Within r²SCAN with HSE06 band edges, the CdSe (10-10)–YZn interface (remark: this method failed its lab check) is found to have an electron barrier height of -0.23 eV and a hole barrier height of 1.64 eV. P4/mmm MnAl(001) on I-42m Cu2CdSnS4(001) was studied in r²SCAN+rVV10 with HSE06 band edges (remark: this method failed a lab check: a barrier's change between two metals on one substrate), where its electron barrier height equals 0.35 eV and its hole barrier height equals 0.72 eV. Within r²SCAN+rVV10 with HSE06 band edges, cubic Si (110) with a tetragonal Fe2B (211) overlayer (remark: this method failed a lab check: a barrier's change between two metals on one substrate) is found to have an electron barrier height of 0.49 eV and a hole barrier height of 0.62 eV. Within r²SCAN with hybrid band edges, a-Ti0.8Be0.2O1.8/4H-SiC (remark: a learned potential made the glass; this method failed a lab check: barrier for electrons) is found to have a ΔEc (Ti0.8Be0.2O1.8 relative to 4H-SiC) of -0.325 eV. Within r²SCAN+rVV10 with HSE06 band edges, hexagonal AlN (10-10) with a bcc Li (110) overlayer (remark: this method failed a lab check: a barrier's change between two metals on one substrate) is found to have an electron barrier height of 2.57 eV and a hole barrier height of 3.08 eV. Ni3Sn4 on ZnO(0001) was studied in r²SCAN with HSE06 band edges (remark: this method failed its lab check), where its electron barrier height equals 0.00 eV and its hole barrier height equals 2.49 eV. the c-BN (001)–Ta2Ni interface was studied in r²SCAN with HSE06 band edges (remark: this method failed its lab check), where its electron barrier height equals 2.99 eV and its hole barrier height equals 2.79 eV. a Bi (0001) coating on TiO2 (101) (anatase type) was studied in r²SCAN+rVV10 with HSE06 band edges, where its electron barrier height equals 0.30 eV. Within r²SCAN with HSE06 band edges, VB on O-terminated diamond(001) (remark: this method failed its lab check) is found to have an electron barrier height of 3.27 eV and a hole barrier height of 2.03 eV. Within r²SCAN with HSE06 band edges, the In2AsP (110)–NiSi interface (remark: this method failed a lab check: a barrier's change between two contacts on one III–V crystal; this method failed a lab check: a barrier's change between two nitrides or other such compounds on Si or Ge) is found to have an electron barrier height of -0.13 eV and a hole barrier height of 0.88 eV. Within r²SCAN+rVV10 with HSE06 band edges, monoclinic Al2O3 (100) with a hexagonal Ti2GaC (10-10) overlayer (remark: this method failed a lab check: a barrier's change between two metals on one substrate) is found to have an electron barrier height of 1.44 eV and a hole barrier height of 5.20 eV. Within r²SCAN+rVV10 with HSE06 band edges, tetragonal GeO2 (100) with an AlB2-type ThNi2 (10-10) overlayer (remark: this method failed a lab check: a barrier's change between two metals on one substrate) is found to have an electron barrier height of -0.09 eV and a hole barrier height of 3.84 eV. Within r²SCAN with HSE06 band edges, PdTe2 on GaN(10-10) (remark: this method failed its lab check) is found to have an electron barrier height of 1.15 eV and a hole barrier height of 2.00 eV. Within r²SCAN with HSE06 band edges, the CdS (0001)–Hf interface (remark: this method failed a lab check: a barrier's change between two contacts on one III–V crystal; this method failed a lab check: a barrier's change between two nitrides or other such compounds on Si or Ge) is found to have an electron barrier height of -0.33 eV and a hole barrier height of 2.50 eV. Within r²SCAN with hybrid band edges, a-Zr0.9Si0.1O2/GaP (remark: a learned potential made the glass; this method failed its lab check) is found to have a ΔEc (Zr0.9Si0.1O2 relative to GaP) of 1.093 eV and a ΔEv (hole barrier) of 2.37 eV. a Nb (110) coating on rhombohedral perovskite-type LaAlO3 (11−20) was studied in r²SCAN+rVV10 with HSE06 band edges, where its electron barrier height equals 1.19 eV. Within r²SCAN with HSE06 band edges, the 4H-SiC (000-1)–LaS interface (remark: this method failed its lab check) is found to have an electron barrier height of 2.18 eV and a hole barrier height of 0.96 eV. MoSi2 on Si(110), with segregated Mg was studied in r²SCAN with HSE06 band edges (remark: this method failed its lab check), where its electron barrier height equals 0.46 eV and its hole barrier height equals 0.66 eV. Ni2Si on Si(110), with segregated Ti was studied in r²SCAN with HSE06 band edges (remark: this method failed its lab check), where its electron barrier height equals 0.42 eV and its hole barrier height equals 0.70 eV. interfacial O interstitial, NiGe(212) on Ge(001) (1.55×10¹⁴ per cm²) was studied in r²SCAN (remark: another sort of site lies lower; the Fermi level reaches a band edge; an idealized interface; this method failed its lab check), where its n-type Schottky barrier height equals 0.34 eV and its ΦBp equals 0.02 eV. Within r²SCAN+rVV10 with HSE06 band edges, trigonal SnSe2 (0001) with a hexagonal Zr5Si3 (0001) overlayer (remark: this method failed a lab check: a barrier's change between two metals on one substrate) is found to have an electron barrier height of 0.21 eV and a hole barrier height of 1.06 eV. rhombohedral KSmS2 (10-14) with a cubic LaPd3 (100) overlayer was studied in r²SCAN+rVV10 with HSE06 band edges (remark: this method failed a lab check: a barrier's change between two metals on one substrate; 4f levels left out), where its electron barrier height equals 1.30 eV and its hole barrier height equals 1.79 eV. Within r²SCAN with HSE06 band edges, the InP (110)–Mo2N interface (remark: this method failed its lab check) is found to have an electron barrier height of 0.28 eV and a hole barrier height of 1.06 eV. a-AlYO3/GaN was studied in r²SCAN with hybrid band edges (remark: a learned potential made the glass; this method failed a lab check: barrier for electrons), where its ΔEc (AlYO3 relative to GaN) equals 1.884 eV.